Calculated properties

formula & symmetry & case & functional & remark & result & experimental value \\
\hline
Mn$_5$O$_8$ & C2/m & - & PBE0 & - & calculated smallest direct band-gap energy E$_g$,dir 3.42 eV; volumetric mass density 4.94 g/cm^3 & density = 4.85 g/cm³ (monoclinic, 293 K) \\
Rb2Ca(TeO3)2 & R-3m & - & r2SCAN meta-GGA & - & volumetric mass density 4.37 g/cm^3; formation energy ΔE$_{cp}$ relative to the most competing phases 12 meV atom⁻¹; E$_{coh}$ per atom 4.13 eV atom⁻¹ & - \\
Bi2CuO4 & P4/ncc & - & r2SCAN+U & - & calculated smallest direct band-gap energy E$_g$,dir 1.93 eV & - \\
Ni$_7$Si & Fm$\bar{3}$m & - & r2SCAN meta-GGA & the crystal is unstable & energy released in the reaction with solid sulfur 1.14 eV per S atom & - \\
MgTi$_5$Ga$_3$ & P6$_3$/mcm & - & r2SCAN meta-GGA & the magnetic order is undecided & largest atom-resolved magnetic moment 0.30 Bohr magnetons; net magnetization 0.00 T; absolute DOS spin polarization at E$_F$ 0.00 %; energy of the lowest non-ferromagnetic order relative to the ferromagnetic state -1 meV per magnetic atom & - \\
Ti$_7$Ni$_3$ & P4/mmm & (105) facet, NM calculation & r2SCAN meta-GGA & - & γ$_{surf}$ 1.99 J/m^2 & - \\
PbZrO$_4$ & P2/c & - & r2SCAN meta-GGA & - & formation energy per atom -2.32 eV atom⁻¹ & - \\
Ni$_5$InAs & P4/mmm & - & r2SCAN meta-GGA & - & B$_0$ 175 GPa & - \\
NiTi4S8 & C2/m & - & r2SCAN meta-GGA & - & formation energy per atom -1.42 eV atom⁻¹ & - \\
Hg3S2F2 & I213 & (110) surface & r2SCAN+rVV10 & may be polar & γ$_{surf}$ 0.71 J/m^2 & - \\
V2OF5 & P1 & - & HSE06 hybrid DFT & - & atomic volume 13.4 Å^3/atom & - \\
LiSc$_4$O$_5$ & I4/m & - & r2SCAN meta-GGA & - & volumetric mass density 4.22 g/cm^3; formation energy ΔE$_{cp}$ relative to the most competing phases 47 meV atom⁻¹; E$_{coh}$ per atom 6.37 eV atom⁻¹; density of states at the Fermi energy 0.29 per eV per atom & - \\